Simulation summary

cubic calcium hexaboride [Pm3̄m] by HSEsol => unit-cell edge length a 4.120 Å; vs measured: a = 4.145 Å (cubic)